{"formula": "Al4 Pt2 Ru1", "sg": "#166", "xc": "PBEsol", "lowest zone-center optical phonon frequency (negative if imaginary) [1/cm]": 92.93}
{"formula": "Co1 In1 Ni1 Sb1", "sg": "#51", "xc": "r²SCAN", "cell volume per atom [A^3/atom]": 17.2}
{"formula": "Co1 La1 Sb2", "sg": "#129", "case": "(101) slab, 4.0-Å-thick slab", "xc": "HSE06", "net magnetization [Bohr magnetons per atom]": 0.53}
{"formula": "Mg1 Pb1 S1 Se1", "sg": "#10", "case": "point defect Te_Se, substituted fraction x = 1/8", "xc": "HSE06", "theoretical widest gap in the density of states around EF [eV]": 1.254, "theoretical highest occupied to lowest unoccupied eigenvalue gap [eV]": 1.254}
{"formula": "ordered AlP0.25As0.75", "sg": "#156", "case": "(11-20) slab, 7.9-Å-thick slab", "xc": "r²SCAN", "ionisation energy [eV]": 5.87}
{"formula": "Ba3 O7 Sr4", "sg": "#71", "case": "point defect Pb_Sr (site 2 of 2), substituted fraction x = 1/8", "xc": "PET-MAD-S 1.6+D3(BJ) (machine-learned potential)", "substitution energy E_sub [eV]": 3.66}
{"formula": "ZrNiInSe3", "sg": "Cmcm", "xc": "v2-sregTM", "DOS near EF (about ±0.4 eV) [states/eV per atom]": 0.565}
{"formula": "MgScNi", "case": "(001) film, about 8 Å thick (on the ordered crystal's own axes), with Zn for the outermost Mg", "xc": "PBEsol", "DOS near EF (about ±0.2 eV) [states/eV per atom]": 0.879}
{"formula": "Cs1 N4 Rb1 V2", "sg": "#216", "xc": "HSE06", "polycrystalline shear modulus in the Voigt-Reuss-Hill approximation [GPa]": 48.40, "VRH-averaged elastic modulus E [GPa]": 128.0, "highest zone-center phonon frequency of the computed cell [1/cm]": 1092, "polycrystalline Poisson's ratio ν (Hill average)": 0.323, "vL (polycrystal) [km s⁻¹]": 6.437, "transverse sound velocity vt of the polycrystalline aggregate [km s⁻¹]": 3.293}
{"formula": "B1 Co6 Sn2", "sg": "#225", "case": "(111) slab, 8.6-Å-thick slab", "xc": "r2SCAN+rVV10", "remark": "doubtful", "DOS near EF (about ±0.2 eV) [states/eV per atom]": 0.663, "spin polarisation near the Fermi level [%]": -26.99}
{"formula": "B1 N4 Zr5", "sg": "#87", "case": "point defect Hf_Zr (next to 1 B and 5 N), substituted fraction x = 1/15", "xc": "PET-MAD-S 1.6 (machine-learned potential)", "substitution energy E_sub [eV]": 0.00}
{"formula": "Ge1 N1 Ti3", "sg": "#63", "case": "neutral point defect Va_Ti (14-fold site), simulation box of 30 atoms", "xc": "r2SCAN+D3(BJ)", "DOS near EF (about ±0.4 eV) [states/eV per atom]": 0.519}
{"formula": "Cd2 Cu1 Ga1 S3 Te1", "sg": "#8", "xc": "r²SCAN", "cell volume per atom [A^3/atom]": 24.0}
{"formula": "LaIr2SnGe", "sg": "Cmme", "case": "Co substituting for Ir (5-fold site), 1 in 12", "xc": "HSE06", "DOS near EF (about ±0.4 eV) [states/eV per atom]": 0.455}
{"formula": "PtPd2Ni4", "sg": "R3m", "case": "(11-20) surface, 5.3 Å film", "xc": "MACE-MPA-0 (machine-learned potential)", "E_surf [J/m²]": 1.83}
{"formula": "MnPt2Cu5", "sg": "Pbam", "case": "neutral Mn vacancy, 32-atom cell, from the pure elements", "xc": "PBEsol", "formation energy [eV]": 1.60}
{"formula": "Hf3 Pd4 Si4", "sg": "#71", "case": "point defect Ge_Si (next to 6 Hf, 2 Pd and 1 Si), dopant: Ge, 5%", "xc": "HSE06", "DOS near EF (about ±0.4 eV) [states/eV per atom]": 0.225}
{"formula": "scheelite yttrium lithium fluoride", "case": "(001) slab, 5.3-Å-thick slab", "xc": "HISS", "ionisation energy [eV]": 11.23}
{"formula": "Ba3Sb2P", "sg": "P-62m", "xc": "HSE06", "theoretical widest gap in the density of states around EF [eV]": 0.878, "theoretical highest occupied to lowest unoccupied eigenvalue gap [eV]": 0.878}
{"formula": "As1 Bi1 K6", "sg": "#187", "xc": "HSE06", "cell parameter a [angstrom]": 6.008, "c [angstrom]": 10.64, "volumetric mass density [g/cm³]": 2.588, "mean distance to the closest neighbouring atom [angstrom]": 3.447, "average bond length from K to its 3 closest atoms [angstrom]": 3.599}
{"formula": "Cs2RhF4Cl2", "sg": "I4/mmm", "xc": "SevenNet-l3i5 (machine-learned potential)", "cell volume per atom [A^3/atom]": 24.7}
{"formula": "Ca2RuZn3", "sg": "R-3m", "case": "Sr substituting for Ca, 1 in 8", "xc": "r2SCAN+rVV10+SOC", "substitution energy E_sub [eV]": 0.54}
{"formula": "ordered Cd0.8Zn0.2S", "sg": "#82", "xc": "DD-RSH-CAM", "theoretical widest gap in the density of states around EF [eV]": 2.640, "theoretical highest occupied to lowest unoccupied eigenvalue gap [eV]": 2.640}
{"formula": "Sn2Pt2SSe7", "sg": "P1", "case": "neutral Se-on-Pt antisite (next to 6 Se), 36-atom cell", "xc": "evGW0@r2SCAN", "theoretical widest gap in the density of states around EF [eV]": 1.194, "theoretical highest occupied to lowest unoccupied eigenvalue gap [eV]": 1.194}
{"formula": "Ga1 Ge1 Sb1", "sg": "#164", "case": "neutral point defect Va_Sb, 24-atom host supercell, chemical potentials taken from the elemental phases", "xc": "r²SCAN", "remark": "doubtful: it includes the strain energy of another functional's geometry", "formation energy [eV]": 2.50}
{"formula": "Hf2 Nb1 S8 Zr1", "sg": "#156", "case": "point defect Cl_S (site 1 of 8), substituted fraction x = 1/32", "xc": "r2SCAN+D3(BJ)", "substitution energy E_sub [eV]": 0.00}
{"formula": "Chevrel phase CaMo6S8", "xc": "SCAN+rVV10", "DOS near EF (about ±0.4 eV) [states/eV per atom]": 0.512}
{"formula": "Al4 Au1 Pd1", "sg": "#123", "xc": "HSE06", "theoretical energy band gap [eV]": 0.00}
{"formula": "Mg1 O4 Ru1", "sg": "#13", "xc": "SOGGA", "remark": "doubtful: it includes the strain energy of another functional's geometry", "ΔHf [eV per atom]": -1.48}
{"formula": "ScOCl (scandium oxychloride)", "sg": "#59", "case": "two-dimensional (2D) nanosheet, N = 2 layers", "xc": "r2SCAN+rVV10", "remark": "doubtful", "direction-averaged hole mass mh (harmonic mean) [m_e]": 0.733}
{"formula": "Ga9 Ir2 Y3", "sg": "#12", "xc": "HSE06", "DOS near EF (about ±0.4 eV) [states/eV per atom]": 0.197}
{"formula": "Zr3As2", "case": "(001) film, about 10 Å thick, with Ta for the outermost Zr", "xc": "HSE06", "theoretical energy band gap [eV]": 0.00}